Simulation summary

r²SCAN+rVV10 run on amorphous In2O3, reaction In-O + NH3 → In-NH2 + H-O of one molecule with one In-O bond, at one 2.1 Å bond picked for a low transition state, with the attacked In bonded to 5 O, and the leaving O to 4 In at angles of 109°, 122° and 123° to the bond, at the transition state (remark: a learned potential made the glass; other bonds change too; leaves out any barrier to the bond's final parting) finished: Bader charge of the attacked In = 1.92 e, Bader charge of the leaving O = -1.31 e, Bader charge of the molecule's N = -1.46 e, Bader charge of the transferred H = 0.57 e